Computed values

MgNi3S4 (P-43m)
functional: r²SCAN
remark: without LO-TO splitting
highest zone-center phonon: 465 cm-1

hexagonal AlRuNb4N2 (P-6m2, #187)
functional: PET-MAD-S 1.6 (machine-learned potential)
remark: without LO-TO splitting
highest zone-center phonon: 497 cm-1

monoclinic BiRuSe (P21/c, #14)
functional: r²SCAN
remark: without LO-TO splitting
highest zone-center phonon: 272 cm-1

K2TlVSe4 (I-42m)
functional: PET-OMat-S+D3(BJ) (machine-learned potential)
remark: without LO-TO splitting
highest zone-center phonon: 371 cm-1

chalcopyrite MgSiP2 (I-42d, #122)
functional: GGA-PBEsol
remark: without LO-TO splitting
highest zone-center phonon: 480 cm-1

Cs2GeP2 (Ibam), -2.4% biaxial strain in the (100) plane
functional: GGA-PBEsol
remark: without LO-TO splitting
highest zone-center phonon: 365 cm-1

tetragonal HgK2SiS4 (I-42m, #121)
functional: r²SCAN
remark: without LO-TO splitting
highest zone-center phonon: 520 cm-1

tetragonal Co2CdP2 (I4/mmm, #139), under biaxial strain of +1.5% in the (100) plane, other dimensions fixed
functional: r²SCAN
remark: without LO-TO splitting
highest zone-center phonon: 417 cm-1

double perovskite TaInBa2O6
functional: GGA-PBEsol
remark: without LO-TO splitting
highest zone-center phonon: 812 cm-1

hexagonal AuCaAs (P-6m2, #187), [1-100] axis strained uniaxially by +3%
functional: PET-MAD-S 1.6 (machine-learned potential)
remark: without LO-TO splitting
highest zone-center phonon: 157 cm-1

rhombohedral HgPb4S2Se3 (R3m, #160)
functional: HSE
remark: without LO-TO splitting
highest zone-center phonon: 231 cm-1

tetragonal PbCl4 (I-42m, #121)
functional: HSE06+D3
remark: without LO-TO splitting
highest zone-center phonon: 339 cm-1